Ba2Sr4PbFe4O10Cl6 (P4/mmm, No. 123) / r²SCAN+U / volume: 18.5 A^3/atom
Co3BeSi4 (C2/m) / r2SCAN meta-GGA / volume: 11.5 A^3/atom
Re2AgB3 (P-3m1) / DFT (PBEsol) / enthalpy of formation: -0.31 eV/atom
IrTa3O9 (P63, No. 173) / r²SCANh / computed smallest valence-to-conduction band separation at the same k-point: 2.86 eV / computed band-gap energy (incl. SOC): 2.53 eV / ρ_calc: 9.79 g/cm³ / energy above the convex hull of competing phases: 48 meV/atom
ScWC2 (R-3m, No. 166) / a learned potential, on a structure that the potential relaxed and DFT didn't / mean atomic volume of the structure optimised with a machine-learned potential and not with DFT: 10.94 A^3/atom / formation energy from a machine-learning potential on its own relaxed structure without DFT relaxation: -0.479 eV/atom / MLIP energy above competing phases (MLIP-relaxed structure, no DFT relaxation): 13 meV/atom
Fe4GeSi3 (Im-3m, No. 229) / DFT (PBEsol) / magnetic moment: 0.00 Bohr magnetons per atom
CdTaNbO6 (P3, No. 143) / r2SCAN meta-GGA / volume: 12.8 A^3/atom
Cs2K2O (Cmcm) / r2SCAN meta-GGA / G-modulus: 3 GPa / Young's modulus (Y): 8 GPa
B-V2O5 (C2/c, No. 15) / r²SCAN+U / enthalpy of formation: -2.25 eV/atom [measured: V2O5 (Pmmn): formation enthalpy -373 kcal/mol (298 K)]
Y4Rh3PtSbTe3 (R3m) / r²SCAN+rVV10 / K_0: 108 GPa
Mo2O3N (P21, No. 4) / r²SCAN, for the best-conducting or the mean polarisation (remark: above a zero of ε1 at 0.85 eV that is too damped to count) / lowest plasmon resonance energy (max-conductivity or avg. polarization): 11.48 eV
Ba3SiO (I4/mcm, No. 140), temperature: 300, bands: hse06, doping: 20 / Boltzmann transport at a constant relaxation time (r²SCAN's bands fitted to HSE06's, with spin-orbit coupling) / thermopower at room temperature for electron doping of 10²⁰ cm⁻³ within the constant scattering time approximation: -76 uV/K / inertial (conductivity) effective mass at room temperature with 10²⁰ electrons/cm³: 0.38 mₑ / n-type Fermi surface complexity factor N_v*K* at 10²⁰ cm⁻³ and 300 K: 1.8 / peak thermoelectric power factor (PF) for electrons at room temperature with a constant relaxation time of 10 fs: 5.0 μW/(cm K²) / peak thermoelectric power factor (PF) for electrons along the most favorable axis at room temperature with a constant relaxation time of 10 fs: 6.2 μW/(cm K²) / n-type power factor anisotropy at room temperature (best-axis peak over worst-axis value at the same doping): 1.4